Compound, Symmetry, System, Functional, Remark, Result
W2Pt4Ni3, -, "(100)-oriented slab, ~8 Å thick, indexed on the ordered crystal's axes, outermost Ni replaced by Cu", PBEsol, -, vacuum work function 4.28 eV
Pd3Te2, R32, "(0001) surface, 10.6 Å film", HSE06, doubtful: it includes the strain energy of another functional's geometry, specific surface energy 1.09 J m⁻²